- In$_{2}$Ga$_{2}$As$_{3}$Sb (#160): DFT (LDA) (remark: doubtful: it includes the strain energy of another functional's geometry) formation energy -0.20 eV/atom
- Ta$_{3}$NbO$_{10}$ (#6): DFT-PBEsol formation energy -2.76 eV/atom
- Sn$_{2}$GeSeTe$_{2}$ (#156): DFT (r2SCAN) formation energy -0.22 eV/atom
- Nb2WTaMo (Amm2): PW91 (remark: doubtful: it includes the strain energy of another functional's geometry) formation energy -0.09 eV/atom
- Li$_{2}$TaNbS$_{6}$ (#146): PET-OMat-S (machine-learned potential) formation energy -1.02 eV/atom
- InGaPAs (#160): PET-MAD-S 1.6 (machine-learned potential) formation energy -0.41 eV/atom
- Be$_{3}$ZnSTeSe$_{2}$ (#8): RPBE formation energy -0.55 eV/atom
- BaSrTi$_{2}$O$_{6}$ (BST50) (#160): DFT-PBE formation energy -3.12 eV/atom
- Mg$_{2}$Bi$_{3}$SbO$_{12}$ (#35): DFT (r2SCAN) formation energy -1.52 eV/atom
- W$_{3}$MoS$_{4}$Te$_{4}$ (#6): DFT (r2SCAN) (remark: doubtful: it includes the strain energy of another functional's geometry) formation energy -0.51 eV/atom
- Hf$_{4}$ZrSe$_{10}$ (#12): LAK (remark: doubtful: it includes the strain energy of another functional's geometry) formation energy -1.47 eV/atom
- Zr$_{3}$TiO$_{8}$ (#121): MACE-MPA-0 (machine-learned potential) formation energy -3.42 eV/atom
- RuNiGe$_{2}$ (#4): PET-OMat-S (machine-learned potential) formation energy -0.25 eV/atom
- Sr2TiMnO6 (P4/mmm): WC (remark: not the ground state; doubtful: it includes the strain energy of another functional's geometry) formation energy -2.79 eV/atom
- NbP (I41md): DFT-PBEsol formation energy -1.11 eV/atom
- Co$_{4}$HfZrSi$_{4}$ (#65): SevenNet-0 (machine-learned potential) formation energy -0.81 eV/atom
- Si$_{3}$C$_{2}$Ge (#5): SevenNet-0 (machine-learned potential) formation energy 0.09 eV/atom
- scotlandite (lead sulfite): DFT-PBEsol formation energy -1.38 eV/atom; vs experiment: PbSO3 (Pnma): formation enthalpy -657 kJ/mol (298.15 K)
- Ti2NbN3 (I4/mmm): DFT-PBEsol (remark: doubtful: it includes the strain energy of another functional's geometry) formation energy -1.90 eV/atom
- arsenopyrite (iron arsenic sulfide): DFT-PBEsol formation energy -0.61 eV/atom
- Hf$_{2}$Ti$_{2}$N$_{4}$Br$_{3}$Cl (#6): optB88-vdW formation energy -1.92 eV/atom
- GeSiO$_{4}$ (#14): SevenNet-0+D3(BJ) (machine-learned potential) formation energy -2.24 eV/atom
- CuSn$_{3}$O$_{4}$ (#107): DFT (LDA) formation energy -1.27 eV/atom
- Sc4AlInN6 (Cmmm): DFT-PBE formation energy -1.31 eV/atom
- HfTaZr2Fe8 (P3m1): PET-OMat-S (machine-learned potential) formation energy -0.25 eV/atom
- Ti$_{2}$TaCo$_{6}$Al$_{3}$ (#25): DFT (LDA) (remark: doubtful: it includes the strain energy of another functional's geometry) formation energy -0.41 eV/atom
- Ru$_{2}$FeSn (#225): WC (remark: doubtful: it includes the strain energy of another functional's geometry) formation energy 0.01 eV/atom
- La$_{2}$Zn$_{6}$Sn$_{2}$Ge (#38): DFT (r2SCAN) formation energy -0.44 eV/atom
- NaScAg$_{2}$As$_{2}$ (#189): DFT (LDA) (remark: doubtful: it includes the strain energy of another functional's geometry) formation energy -0.53 eV/atom
- CdZn$_{2}$S$_{3}$ (#119): MACE-MPA-0 (machine-learned potential) formation energy -0.75 eV/atom
- B$_{12}$AsP (#160): DFT (LDA) formation energy -0.24 eV/atom
- Hf$_{4}$AuZn (#12): BLYP (remark: doubtful: it includes the strain energy of another functional's geometry) formation energy -0.28 eV/atom